Calculated properties

- NaPaN₂ (space group No. 166): r2SCAN density 7.54 g cm⁻³, E_hull (compound itself excluded from the hull) -135 meV per atom, atomisation energy per atom 5.67 eV per atom
- BeZn₂P₂ (space group No. 137): r2SCAN density 4.01 g cm⁻³, E_hull (compound itself excluded from the hull) 40 meV per atom, atomisation energy per atom 2.96 eV per atom
- CoB (cobalt monoboride) (space group No. 141): r2SCAN density 7.55 g cm⁻³, atomisation energy per atom 5.71 eV per atom, density of states at the Fermi energy 0.379 per eV per atom; vs measured: CoB (Pnma): density = 7.25 g/cm³ (single crystal, 291 K, specific gravity)
- FeCo3Si8 (space group Pm-3m): r2SCAN density 5.03 g cm⁻³, E_hull (compound itself excluded from the hull) 54 meV per atom, atomisation energy per atom 5.00 eV per atom, density of states at the Fermi energy 0.49 per eV per atom
- magnetoplumbite-type strontium hexagallate: r2SCAN density 6.15 g cm⁻³, E_hull (compound itself excluded from the hull) -3 meV per atom, atomisation energy per atom 4.98 eV per atom
- olivine-type Mg₂GeS₄: r2SCAN density 2.87 g cm⁻³, E_hull (compound itself excluded from the hull) -38 meV per atom, atomisation energy per atom 3.90 eV per atom
- Ta₂W₂Re (space group No. 139): r2SCAN density 18.56 g cm⁻³, E_hull (compound itself excluded from the hull) -21 meV per atom, atomisation energy per atom 8.17 eV per atom, density of states at the Fermi energy 0.24 per eV per atom
- Cd₂GeON₂ (space group No. 9): r2SCAN density 6.67 g cm⁻³, E_hull (compound itself excluded from the hull) 53 meV per atom, atomisation energy per atom 3.53 eV per atom
- Y₃MgWRh₄ (space group No. 107): r2SCAN density 8.76 g cm⁻³, E_hull (compound itself excluded from the hull) 237 meV per atom, atomisation energy per atom 5.34 eV per atom, density of states at the Fermi energy 0.52 per eV per atom
- MnTaN (space group No. 129): r2SCAN density 11.94 g cm⁻³, E_hull (compound itself excluded from the hull) 130 meV per atom, atomisation energy per atom 6.10 eV per atom, density of states at the Fermi energy 0.47 per eV per atom
- D019 ZrNi3 (space group P63/mmc): r2SCAN density 8.65 g cm⁻³, E_hull (compound itself excluded from the hull) -32 meV per atom, atomisation energy per atom 5.35 eV per atom, density of states at the Fermi energy 0.33 per eV per atom; vs measured: density = 8.3 g/cm³
- Ba₂SrWO₆ (space group No. 12): r2SCAN density 6.73 g cm⁻³, E_hull (compound itself excluded from the hull) -37 meV per atom, atomisation energy per atom 6.08 eV per atom